r²SCAN+rVV10 predicts that the reaction MoOCl4 → MoOCl3* + Cl* at a full inhibitor layer of acetylacetone (enol) (bound by Hacac → C5H7O2* + ½ H2; 2.7 per nm²), less one molecule per cell, on bare W(110) surface (1.48 nm² cell) has a Bader charge on the reacting Mo atom in the transition state of 1.35 e and a Bader charge on the reacting Cl atom in the transition state of -0.60 e.

a mean-field microkinetic model on rev-vdW-DF2 (worse than guessing on published processes) gives thermal ALD of MoSi2 on Si-terminated tetragonal MoSi2(112) from MoBr4, then SiH3N(CH3)2 (doses: 10 Pa for 2 s then 100 Pa for 10 s, with 5 s purges) (remark: this model missed its lab check; growth from the precursor alone may be false; some by-products' volatility is assumed; saturation is unsure, as dense layers rebuild the surface; self-limited growth) a net Mo gain per ALD cycle at a substrate temperature of 200 °C of 0.65 atoms/nm² and a net Si gain per ALD cycle at a substrate temperature of 200 °C of 1.3 atoms/nm².

r²SCAN+rVV10 predicts that wurtzite GaN with La on 16.7% of the cation sites ((0001) film at +1% biaxial strain, one quasi-random Ga40La8N48 cell) (remark: not checked against measurements) has a kt2 (electromechanical coupling) of 2.9 %.

CCSD(T)//PBE0-D3(BJ) predicts that the gas-phase reaction TaCl3(NMe2)2 → TaCl2(NMe2)2 + Cl has a bond strength as the dissociation enthalpy at T = 298 K of 372.2 kJ/mol.

r²SCAN+rVV10 gives wurtzite AlN with 45.8% Sc on the cation sublattice (stress-free, one quasi-random Al26Sc22N48 cell, uniform polarization reversal through the layered hexagonal structure) a ferroelectric polarization Ps along c, half of the total reversal 2P_s of 94.1 μC/cm², a mean displacement of the anion sublattice relative to the cation sublattice of 0.905 Å and an effective charge per anion over the polarization reversal path of -3.08 e.

DFT (r2SCAN) predicts that V_O near the Al2O3/GaN(0001) interface (1.7 Å into the amorphous Al2O3 from interface 2, the N face, (000-1), of GaN against Al2O3, at a site bonded to 3 Al) (remark: one site in one model; a metastable level in HSE06; the defect moves or rebonds away from this site; the same calculation in HSE06 missed its lab check) has a thermodynamic charge transition level ε(+1/0) referenced to the GaN valence band maximum of 1.28 eV.

B2GP-PLYP-D3(BJ)//ωB97X-D3(BJ) gives cleavage of the Si2H5–SiH3 bond in gas-phase Si3H8 (remark: not checked against measurements) a bond dissociation energy D_0 of 3.16 eV.

rev-vdW-DF2 gives solid Al(C3H9As)Cl3 (C3H9As has SMILES C[As](C)C) (molecular crystal, space group P21/m, 2 formula units per primitive cell, hypothetical packing copied from the Ga analogue) an average Al–Cl bond length of 2.146 Å, an average Al–As bond length of 2.499 Å, a shortest intermolecular d(Cl···H) of 2.72 Å, a shortest intermolecular d(Cl···C) of 3.64 Å, a shortest intermolecular d(As···Cl) of 3.94 Å and a shortest intermolecular d(Cl···Al) of 4.08 Å.

ωB97M-V without VV10//ωB97X-D3(BJ) predicts that gaseous Zr(OtBu) (name: (tert-butoxo)zirconium) has a dipole moment of 1.55 D.

RPBE//rev-vdW-DF2 predicts that H elimination from the CH3CH(CH2)CH3 ligand of Ti(CH3CH(CH2)CH3)Br3* to give Ti(CH3C(CH2)CH3)Br3* and H* on Al-terminated Al3Ti(110) (remark: this method puts whole depositions too far uphill) has a reaction energy with each species adsorbed separately of 0.70 eV.

ωB97M-V//ωB97X-D3(BJ) gives the exchange reaction NbF5(g) + SiH2I2(g) → NbF4I(g) + SiH2FI(g) (remark: not checked against measurements) an activation enthalpy at 298 K relative to the separated reactants on the singlet surface of 46.0 kJ/mol.

HSE06 + Boltzmann transport with a constant relaxation time gives Ti6O (P-31m) (r2SCAN structure) (remark: the same calculation in r2SCAN missed its lab check on Hall coefficients for a constant mean free path; the mean Hall coefficient's sign depends on the scattering that is assumed; so anisotropic that a polycrystal's value can lie far from the mean) an ordinary Hall coefficient R0 at 295 K in a weak field parallel to a (negative for electron-like carriers) of -2.48 ×10⁻¹⁰ m³/C, an ordinary weak-field Hall coefficient at 295 K with the field along the c axis (negative for electron-like carriers) of -0.903 ×10⁻¹⁰ m³/C and a 295 K ordinary Hall coeff. (low field, avg. over directions, − for electrons, + for holes) of -1.96 ×10⁻¹⁰ m³/C.

r²SCAN+rVV10 predicts that interstitial F at the coincidence interface of C54 TiSi2(001) with two sheets of graphene (one solute atom per 0.59 nm², matched at 1:4 surface cells, rotated by 0.1°, graphene strained by -2.8% and -3.4%, with a the shortest axis and c the longest) (remark: the same calculation in r2SCAN missed its lab check; an idealized interface, with no sites tried inside the graphene) has a Rice-Wang strengthening potency per solute atom for solute remaining on graphene after fracture (negative for an embrittler) of 2.98 eV and a change in the work of separation per area (solute on the graphene fracture surface) of 0.81 J/m².

r²SCAN+rVV10//rev-vdW-DF2 predicts that the reaction TiCp2* → Ti(Cp)* + (Cp)* on Si-terminated C54-TiSi2(111) (remark: this method puts whole depositions too far uphill; the surface itself rearranges) has a reaction energy with each species adsorbed separately of -0.59 eV.

r²SCAN with HSE06 band edges gives a carbon-for-barium substitution (C_Ba) in tetragonal BaTiO3 (remark: the perfect host is probably unstable at 0 K; a further charge may be stable) a q_max (stable charge states) of 2 e and a q_min (lowest stable charge state) of 0.00 e.

DFT (LDA) predicts that a vertical stack of 4 MoSe2 monolayers in the order AbA/CaC/AcA/CbC (sites lettered from the bottom, anions in capitals) (remark: not checked against measurements; the LDA lacks long-range dispersion) has a binding energy per pair of adjacent layers of 13.11 meV Å⁻².

PBEsol ΔSCF on r²SCAN+rVV10 geometries gives an F atom (bonded to Si of the surface; one of 2 alike) of reacted ClF3 (split into ClF (with no bond to the surface) and 2 × F (on Si)) on H–Si(111) (one Si–H bond per top-layer atom) (coverage 0.87 per nm²) (remark: not checked against measurements; other products may be lower) a core-level shift (CLS) of F 1s with respect to the mean over the distinct F atoms bound to Cl in the free ClF3 molecule of -3.12 eV.

r²SCAN+rVV10 gives an unsupported (100) nanosheet comprising 6 cationic layers of orthorhombic Pca21-HfO2 (polar axis c, 1×2 cell, bare, doped with 1 Al for Hf and 1 interstitial H per 51 Å² cell, dopants in the outermost cation layer) (remark: not checked against measurements; the doped film is only metastable; the k-mesh can miss a band edge) an ionisation energy I for the face near the dopant sites of 7.54 eV, an IP (far surface) of 7.67 eV, a dopant-side electron affinity of 3.23 eV, an electron affinity of the far surface of 3.37 eV and a calculated electronic band gap (counting any surface states) of 4.31 eV.

DFT (PBEsol) gives Ti substituting for Al at the Σ5 (310)[001] symmetric tilt grain boundary in L12 Al3Sc (1.89 solute atoms per nm²) (remark: the functionals differ on the solute's moment) a Ti solute magnetic moment of 0.00 μB.

PBEsol ΔSCF on r²SCAN geometries predicts that Sr on Hf's site in HfZrO4 (Pc) (polar orthorhombic phase, Hf and Zr in alternate (001) planes, charge -2, atom: Hf with 7 O at 1.96 to 2.28 Å, 3.8 Å from the defect) (remark: such values missed their lab check, which had only other elements; the frozen core may make Hf's shifts 10 to 20% too large) has an EB(Hf 4f) − EB(Hf 4f, perfect crystal) of -0.42 eV.

r²SCAN+rVV10 gives the etch step (*Ge)2(*GeH)GeH + H2O(g) → (*Ge)2GeH(OH) + *GeH2 (H2O breaking the Ge-Ge dimer bond) on Ge(100)-(2×1):H with one H per dimer atom (1.28 nm² cell) an outward dipole moment of the cell at the TS relative to the unreacted surface of 0.19 e Å, a Hirshfeld charge on the reacting O atom at the transition state of -0.19 e, a Hirshfeld charge on the reacting H atom at the transition state of 0.12 e and a change in the slab's outward dipole per simulation cell from the unreacted surface to the products before desorption of 0.08 e Å.

r²SCAN+rVV10 predicts that an inhibitor layer of aniline (bound by aniline → C6H6N* + ½ H2) on O-precovered Ru(0001) (θ = 0.25 ML, hcp hollows, 2×2 structure) (1.76 nm² cell, 0.6 molecules per nm²) has a work function Φ of 4.65 eV.

HSE06 ΔSCF on r²SCAN geometries predicts that the oxygen-tin pair (O_N–Sn_Ga) in wurtzite GaN (charge 0, atom: Ga with 1 O at 1.91 Å and 3 N at 1.94 to 1.95 Å, 1.9 Å from the defect) (remark: such values missed their lab check, which had only other elements) has an EB(Ga 2p) − EB(Ga 2p, perfect crystal) of 0.19 eV.

rev-vdW-DF2//r²SCAN+rVV10 predicts that the reaction SiH3* + H* → SiH2* + H2(g) (elimination from an adsorbed fragment; the group's H leaves with the other site's H, and its Si atom bonds to that site) at neighbouring atoms of two dimers in one row (Ge-SiH3 and Ge-H) on otherwise H-covered Si(001)-2×1 (2.36 nm² cell) (remark: not checked against measurements) has an overall reaction energy, products separated of 0.90 eV, a ΔE_rxn (adsorbed products, before desorption) of 0.84 eV and an E_des of the gaseous product of 0.06 eV.